DFT results

hafnium zirconium oxide HfZrO4 in #7, (N_{O}–Ti_{Hf}) defect complex, polar orthorhombic phase, Hf and Zr in alternate (001) planes, charge 0, spin 1/2, on the O site with 2 Hf and 1 Zr at a mean 2.11 Å, about C1 symmetry, nucleus: Zr with 6 O at 2.02 to 2.27 Å and 1 N at 2.29 Å, 2.29 Å from the atom with the most spin / hybrid DFT (HSE06) (remark: this charge is never the stable one) / ∫(ρ↑ − ρ↓) dV over the atom's Voronoi cell: -0.006 electrons / PAW-sphere s spin population of the atom: -0.002 electrons / integrated d spin density inside the atomic PAW sphere: -0.006 electrons
monoclinic ZrO2 in P21/c, La on Zr's site next to Nb on Zr's site, charge +1, spin 1/2, about C1 symmetry, nucleus: Nb with 7 O at 1.87 to 2.30 Å, part of the defect, 4.65 Å from the atom with the most spin / r2SCAN on HSE06 geometries (remark: a lower, rearranged state exists) / ∫(ρ↑ − ρ↓) dV over the atom's Voronoi cell: 0.000 electrons